With PBE0-D3(BJ) on r2SCAN+rVV10 geometries, we obtain for the reaction Zn-O + H2O → Zn-OH + H-O of one molecule with one Zn-O bond in InGaZnO4 (amorphous) (at one 2.06 Å bond picked as typical, with the attacked Zn bonded to 5 O, and the leaving O to 1 Ga, 1 Zn and 2 In at angles of 95°, 104° and 125° to the bond) (remark: a learned potential made the glass) a calculated Eg(Γ) before the molecule arrives of 3.24 eV.
Calculations on the reaction O-H* + ZrCl4 → O-ZrCl3* + HCl on amorphous SiO2 film surface with an areal OH density of 4.1/nm² (in-plane cell area 1.45 nm², pressure of the gas 10 Pa) with transition-state theory on optB88-vdW//r2SCAN+rVV10 (remark: r2SCAN+rVV10 missed its lab check on sticking probabilities; one patch of a glass that a learned potential made; the slab has a lower form) yield a log10 of the net rate per site in s⁻¹ at 150 °C, for this reaction in the absence of competing ones of 4.2, a log10 of the net rate per site in s⁻¹ at 250 °C, for this reaction in the absence of competing ones of 4.2, a log10 of the net rate per site in s⁻¹ at 350 °C, for this reaction in the absence of competing ones of 4.1 and a log10 of the net rate per site in s⁻¹ at 450 °C, for this reaction in the absence of competing ones of 3.8.